* TaN (No. 187), vacancy-mediated migration of gallium, substitutional on the N site, paired with V_N: PBEsol on r²SCAN geometries (remark: the same calculation in r2SCAN missed its lab check; may not be converged with the cell's size) Q at fixed vacancy concentration 3.02 eV
* Ni2Si (No. 62), vacancy-mediated migration of platinum, at a Ni lattice site with a paired Ni vacancy, cell axes ordered b < a < c: DFT-r2SCAN (remark: this method missed its lab check) Q at fixed vacancy concentration 1.17 eV
* TiSi2 (Cmcm), Pt migration by the vacancy mechanism, on Si's site, paired with a vacancy of Si, axes a < c < b: optB86b-vdW on r²SCAN geometries (remark: the same calculation in r2SCAN missed its lab check) Q at fixed vacancy concentration 1.41 eV
* OsAl (Pm-3m), In migration by the vacancy mechanism, on Os's site, paired with a vacancy of Os: RPBE on r²SCAN geometries (remark: the same calculation in r2SCAN missed its lab check; an upper bound) Q at fixed vacancy concentration 2.64 eV
* Ru2Al3 (No. 139), vacancy-mediated migration of iridium, substitutional on the Ru site, paired with V_Ru: DFT-r2SCAN (remark: this method missed its lab check) Q at fixed vacancy concentration 3.47 eV
* Mo3Al (No. 223), vacancy-mediated migration of copper, substitutional on the Mo site, paired with V_Mo: RPBE on r²SCAN geometries (remark: the same calculation in r2SCAN missed its lab check; an upper bound) Q at fixed vacancy concentration 2.26 eV
* RuAl (No. 221), vacancy-mediated migration of potassium, substitutional on the Al site, paired with V_Al: RPBE on r²SCAN geometries (remark: the same calculation in r2SCAN missed its lab check; a structure wasn't relaxed in its final electronic state; a lower path may be missing; the vacancy wasn't relaxed in its final electronic state) Q at fixed vacancy concentration 1.64 eV
* WC (No. 187), vacancy-mediated migration of rhenium, substitutional on the W site, paired with V_W: DFT-r2SCAN (remark: this method missed its lab check) Q at fixed vacancy concentration 4.07 eV